With DFT (r2SCAN), we obtain for interstitial H in ZrIr2Si2 (I4/mmm) an interstitial hydrogen binding energy of -0.88 eV, a relaxation volume of one H interstitial of 2.2 Å^3 and a change in the cell's net magnetic moment due to a single hydrogen interstitial of 0.00 μB.